BaSnCO [P3m1] | DFT (PBE) (remark: doubtful: it includes the strain energy of another functional's geometry) | energy of formation -0.5 eV/atom